Simulation summary

At the RPBE level, a Ge dangling bond (backed by three Ge) near the interface of GeO2 on Ge(001) (model 2) (2.3 Å into the Ge from interface 1, total charge 0, reaction: Ge• + H2 → Ge-H + H) (remark: one path at one site in one model; the released atom ends up bonded, not free; not checked against measurements) shows an initial-state energy relative to the isolated neutral dangling bond and gas-phase H2 of 0.40 eV, a transition-state energy relative to the isolated neutral dangling bond and gas-phase H2 of 1.44 eV and a ΔE of reaction, isolated reactants to isolated products of 1.69 eV.

At the optB88-vdW//r2SCAN+rVV10 level, the reaction [C4H9S]* + MoCl5 → Cl* + [C4H9S]MoCl4 at a full inhibitor layer of butanethiol (bound by BuSH → C4H9S* + H*; 5.1 per nm²) on bare C54-TiSi2(001) slab (cell footprint 1.57 nm²) (remark: not checked against measurements; from a constrained structure, not a true saddle; other bonds change too; the adsorbed precursor is ionized, so this holds only at about one per cell; the slab has a lower form) shows a reaction barrier from the adsorbed state of 1.52 eV.